Computed values

Compound  Space group  Case  Theory  Remark  Result
Ag₂HgSnSTe₃  #8  -  PET-OMat-S (machine-learned potential)  -  formation energy per atom -0.2 eV atom⁻¹
Fe₃Ge  #221  uniaxial [111] strain of -3%  BEEF-vdW  without LO-TO splitting  ω_max(Γ) 292 cm⁻¹